{"formula": "AuIn4", "sg": "C2/m, monoclinic", "xc": "GGA-PBEsol", "electronic DOS in a window of about ±0.2 eV centered on the Fermi energy [states/eV per atom]": 0.399}
{"formula": "B1 lanthanum monoselenide(0 0 1) slab", "case": "slab thickness = 18.3 Å", "xc": "GGA-PBE", "electronic DOS in a window of about ±0.2 eV centered on the Fermi energy [states/eV per atom]": 0.590}
{"formula": "marcasite-type nickel diantimonide(0 0 1) slab", "case": "slab thickness = 5.8 Å", "xc": "GGA-PBE", "electronic DOS in a window of about ±0.2 eV centered on the Fermi energy [states/eV per atom]": 0.563}
{"formula": "Th2Cu(1 0 1) slab", "sg": "I4/mcm, tetragonal", "case": "slab thickness = 4.4 Å", "xc": "r²SCAN", "electronic DOS in a window of about ±0.2 eV centered on the Fermi energy [states/eV per atom]": 1.051}
{"formula": "TiGeSb(1 0 0) slab", "sg": "P4/nmm, tetragonal", "case": "slab thickness = 3.7 Å", "xc": "GGA-PBE", "electronic DOS in a window of about ±0.2 eV centered on the Fermi energy [states/eV per atom]": 0.860}
{"formula": "iron (Fe)", "case": "(0001)-cut slab, thickness: approx. 10 Å", "xc": "LDA", "remark": "doubtful", "electronic DOS in a window of about ±0.2 eV centered on the Fermi energy [states/eV per atom]": 1.681}
{"formula": "V2RuCoGe2(1 0 0) slab", "sg": "Pmn21, orthorhombic", "case": "slab thickness = 3.8 Å", "xc": "GGA-PBEsol", "electronic DOS in a window of about ±0.2 eV centered on the Fermi energy [states/eV per atom]": 0.955}
{"formula": "zirconium dodecaboride (ZrB12)", "sg": "Fm-3m, cubic", "case": "(0 0 1) slab, slab thickness = 11.1 Å", "xc": "GGA-PBE", "electronic DOS in a window of about ±0.2 eV centered on the Fermi energy [states/eV per atom]": 0.168}
{"formula": "L12 Ni3Fe(1 1 1) slab", "case": "slab thickness = 8.1 Å", "xc": "LDA", "electronic DOS in a window of about ±0.2 eV centered on the Fermi energy [states/eV per atom]": 0.866, "maximum site-projected spin moment [μ_B]": 2.832}
{"formula": "AgAl(11-20) slab", "sg": "P-6m2, hexagonal", "case": "slab thickness = 4.4 Å", "xc": "GGA-PBE", "electronic DOS in a window of about ±0.2 eV centered on the Fermi energy [states/eV per atom]": 0.542}
{"formula": "hafnium ditelluride (HfTe2)", "sg": "P-3m1, trigonal", "case": "2D slab, 4 layers thick", "xc": "LDA+SOC", "electronic DOS in a window of about ±0.2 eV centered on the Fermi energy [states/eV per atom]": 0.322}
{"formula": "copper (Cu)", "case": "(1 1 1) slab, slab thickness = 6.2 Å", "xc": "PW91", "remark": "doubtful", "electronic DOS in a window of about ±0.2 eV centered on the Fermi energy [states/eV per atom]": 0.351}